reconstructed bare monoclinic HfO2(001) with O then replaced by 2 F at 11.4 per nm², recoil ejection of HfF4 from the surface, kick along the outward normal to the group HfF4 as a whole with ligands that it shared with its neighbours, which has 2 Hf-O, 1 Hf-F and 4 F-Hf bonds to the surface and whose Hf lies 1.22 Å below the highest atom, 1.06 nm² cell at 0 K; HSE06 on r2SCAN geometries (remark: not checked against measurements); frozen-atom removal energy (to take neutral HfF4 far away with every atom frozen): 13.02 eV